First-principles data

With DFT-r2SCAN, we obtain for YPt<sub>2</sub>Ag (#123) a unscreened plasma energy of free electrons of 3.77 eV, a least unscreened plasma energy over polarisations of 3.60 eV, a lowest plasmon of 12.78 eV, a plasmonic quality −ε1/ε2 at 633 nm of 0.09, a sunlight absorbed by an opaque piece of 42 % and a daylight through a 10 nm film of 17 %. With r2SCAN+rVV10, we obtain for Ca<sub>3</sub>Ag<sub>4</sub>Bi<sub>4</sub> (#71) a unscreened plasma energy of free electrons of 2.85 eV, a least unscreened plasma energy over polarisations of 1.80 eV, a lowest plasmon of 11.05 eV, a sunlight absorbed by an opaque piece of 53 %, a daylight through a 10 nm film of 22 % and a width of hyperbolic range of 0.04 eV. Calculations on In<sub>4</sub>GaBi (#71) with DFT-r2SCAN yield a unscreened plasma energy of free electrons of 5.53 eV, a least unscreened plasma energy over polarisations of 5.01 eV, a lowest plasmon of 11.28 eV, a plasmonic quality −ε1/ε2 at 633 nm of 1.2, a sunlight absorbed by an opaque piece of 18 % and a daylight through a 10 nm film of 12 %. Calculations on Nb<sub>2</sub>VGe<sub>2</sub> (#127) with DFT-r2SCAN yield a unscreened plasma energy of free electrons of 2.93 eV, a least unscreened plasma energy over polarisations of 2.84 eV, a lowest plasmon of 19.85 eV, a sunlight absorbed by an opaque piece of 43 %, a daylight through a 10 nm film of 24 % and a width of hyperbolic range of 0.00 eV.